compound	symmetry	system	functional	result	measured
Ca<sub>2</sub>PI	R-3m	Se<sub>I</sub> defect, 25% Se	r2SCAN	a 4.254 Å; unit-cell edge length c 21.86 Å; avg. dopant–NN distance (6 neighbors) 3.119 Å; relative change in mean atomic volume -4.323 %	-
In<sub>3</sub>GaSe<sub>3</sub>S	Cm	-	PBE+D3(BJ)	a 16.44 Å; cell parameter along the b axis 3.920 Å; unit-cell edge length c 6.797 Å; mass per unit volume 5.225 g/cm^3; nearest-neighbor distance averaged over all atoms 2.545 Å; conventional unit-cell parameter β 97.46 degrees	-
HfZr<sub>2</sub>TiN<sub>4</sub>	Cmmm	C<sub>N</sub> defect (next to 2 Hf, 2 Ti and 2 Zr), 25% C	PBE	a 6.414 Å; cell parameter along the b axis 9.095 Å; unit-cell edge length c 3.206 Å; avg. dopant–NN distance (6 neighbors) 2.250 Å; relative change in mean atomic volume 1.605 %	-
Mg<sub>16</sub>ScAl<sub>12</sub>	I-43m	Ag<sub>Mg</sub> defect (16-fold site), 1 in 16	r2SCAN	a 10.39 Å; avg. dopant–NN distance (16 neighbors) 3.245 Å; relative change in mean atomic volume -0.668 %	-
gamma-Ni<sub>2</sub>SiO<sub>4</sub>	-	-	PBE	a 8.137 Å	a = 8.044 Å (spinel, single crystal, single-crystal X-ray diffraction)
Ta<sub>4</sub>C<sub>3</sub>	R3m	Cl<sub>C</sub> defect (site 1 of 3), 1 in 12	PBE	a 3.163 Å; unit-cell edge length c 31.08 Å; avg. dopant–NN distance (6 neighbors) 2.467 Å; relative change in mean atomic volume 3.101 %	-
MgCdTe2	I-42d	-	PBEsol	a 6.460 Å; unit-cell edge length c 12.96 Å; mass per unit volume 4.815 g/cm^3; nearest-neighbor distance averaged over all atoms 2.793 Å; mean Te–neighbor distance (4 nearest neighbors) 2.800 Å	-
In<sub>2</sub>Bi	P6<sub>3</sub>/mmc	-	PBEsol	a 5.403 Å; unit-cell edge length c 6.606 Å	a = 5.496, c = 6.579 Å (C7)
TiNbGe<sub>2</sub>	Amm2	-	PBEsol	a 8.406 Å; cell parameter along the b axis 3.061 Å; unit-cell edge length c 5.033 Å	-
Hf<sub>2</sub>S	P6<sub>3</sub>/mmc	-	PBE	a 3.386 Å; unit-cell edge length c 11.81 Å; mass per unit volume 11.02 g/cm^3; nearest-neighbor distance averaged over all atoms 2.632 Å; minimum atomic pair distance r<sub>min</sub> 2.632 Å	a = 3.37, c = 11.79 Å (anti-2Ha-NbS2 type), density = 11 g/cm³ (x-ray)
Cu2S	P43212	P substituting for S, 25% P	r2SCAN	a 3.986 Å; unit-cell edge length c 11.01 Å; avg. dopant–NN distance (6 neighbors) 2.278 Å; relative change in mean atomic volume 0.159 %	-
WMoGeSi<sub>3</sub>	P2<sub>1</sub>/m	-	PBE	a 4.605 Å; cell parameter along the b axis 4.602 Å; unit-cell edge length c 7.975 Å	-
ZrN	P6<sub>3</sub>/mmc	Bi<sub>Zr</sub> defect, 1 in 18	r2SCAN	a 3.208 Å; unit-cell edge length c 5.522 Å; avg. dopant–NN distance (6 neighbors) 2.485 Å; relative change in mean atomic volume 1.976 %	-
AlTaTe<sub>4</sub>	-	free-standing 2D crystal	PBEsol	a 3.593 Å; cell parameter along the b axis 6.894 Å; nearest-neighbor distance averaged over all atoms 2.759 Å; z<sub>max</sub> − z<sub>min</sub> of the atomic positions 3.483 Å; mean Ta–neighbor distance (6 nearest neighbors) 2.780 Å	-
TaNbVN<sub>3</sub>	Amm2	C<sub>N</sub> defect (next to 2 Ta and 4 V), 16.7% C	r2SCAN	a 2.811 Å; cell parameter along the b axis 2.905 Å; unit-cell edge length c 15.02 Å; avg. dopant–NN distance (6 neighbors) 2.167 Å; relative change in mean atomic volume 0.798 %	-
YI	-	free-standing 2D crystal	r2SCAN	a 3.992 Å; nearest-neighbor distance averaged over all atoms 3.118 Å; z<sub>max</sub> − z<sub>min</sub> of the atomic positions 7.017 Å; mean I–neighbor distance (3 nearest neighbors) 3.118 Å	-
NbWSe4	P-6m2	-	rev-vdW-DF2	a 3.374 Å; unit-cell edge length c 12.93 Å	-
BAl<sub>3</sub>N<sub>4</sub>	P-43m	-	LDA	a 4.168 Å	-
NiBr<sub>2</sub>	-	S<sub>Br</sub> defect in a sheet, 1 in 24	r2SCAN	a 3.644 Å; z<sub>max</sub> − z<sub>min</sub> of the atomic positions 2.948 Å; avg. dopant–NN distance (3 neighbors) 2.291 Å; relative change in area per atom -1.182 %	-
GaAs	-	Ge<sub>Ga</sub> defect, 12.5% Ge	r2SCAN	a 5.704 Å; avg. dopant–NN distance (4 neighbors) 2.511 Å; relative change in mean atomic volume 1.835 %	-
Ga<sub>3</sub>PAsSb	Imm2	-	LDA	a 4.025 Å; cell parameter along the b axis 4.027 Å; unit-cell edge length c 17.03 Å; mass per unit volume 5.255 g/cm^3; nearest-neighbor distance averaged over all atoms 2.435 Å; minimum atomic pair distance r<sub>min</sub> 2.387 Å	-
In<sub>2</sub>Al<sub>2</sub>AsSb<sub>3</sub>	R3m	-	LDA	a 4.367 Å; unit-cell edge length c 42.90 Å	-
NiAlF<sub>5</sub>	C2/m	Si<sub>Al</sub> defect, 1 in 4	PBEsol	a 7.111 Å; cell parameter along the b axis 7.378 Å; unit-cell edge length c 3.541 Å; avg. dopant–NN distance (6 neighbors) 1.693 Å; relative change in mean atomic volume 0.893 %	-
LaYSb<sub>2</sub>	R-3m	-	PBE	a 4.514 Å; unit-cell edge length c 22.03 Å; mass per unit volume 6.041 g/cm^3; nearest-neighbor distance averaged over all atoms 3.161 Å; minimum atomic pair distance r<sub>min</sub> 3.133 Å	-